formula & case & functional & remark & reaction energy with each species adsorbed separately [eV] \\
\hline
reaction Ru(cyclo[C(CHCH3)CHCHCHCH])(dmpd)* → Ru(dmpd)* + cyclo[C(CHCH3)CHCHCHCH]* on Ru(0001) & dmpd: 2,4-dimethylpentadienyl & optB88-vdW//rev-vdW-DF2 & this method puts whole depositions too far uphill & -0.39 \\